| Crystal | Symmetry | Case | Method | Remark | Result |
|---|---|---|---|---|---|
| cubic BaTiO3 | - | shear strain of +2.25% between the [110] and [001] directions | DFT-PBE | doubtful: it includes the strain energy of another functional's geometry | strain energy 2.560 meV/atom |
| Cu2InAlO4 | P-3m1, No. 164 | pressure: 3 GPa | SevenNet-l3i5+D3(BJ) (machine-learned potential) | - | volume 11.6 Å3/atom |
| L12 Pd3Au | - | - | DFT (LDA) | doubtful | mean Fermi velocity ⟨vF⟩ 2.438 10⁵ m/s |
| CuInW2O8 | C2/c, No. 15 | -2.4% biaxial strain parallel to (100) | DFT-PBEsol | doubtful | average electron effective mass 1.00 m0 |
| ordered AlSe0.25S0.75 | P3m1, No. 156 | - | PBE+D3(BJ) | - | static dielectric constant κ 8.1 |
| CdSn3O4 | P4mm, No. 99 | - | rVV10 | - | ΔHf -1.26 eV/atom |
| SnWO5 | Pm, No. 6 | - | DFT (LDA) | - | volume 12.9 Å3/atom |
| Si2GeSn | P-4m2 | -1% uniaxial strain along [001] | DFT-PBEsol | - | volume 24.0 Å3/atom |